Simulation summary

## germanium dangling bond with three germanium neighbors after oxygen addition, close to the interface of GeO2 with Ge(001), 1.4 Å from interface 2 on the Ge side
HSE results
remark: one site in one model; the site was built around H, so may be tight; a lower structure may be missing; the passivant also bonds to other atoms; not checked against measurements
ΔE_pass (molecular O2 reference, EF at Ge midgap, negative if exothermic): -1.89 eV
H2O-based passivation reaction energy with H2 by-product (negative if exothermic), Fermi energy at mid-gap of germanium: 0.73 eV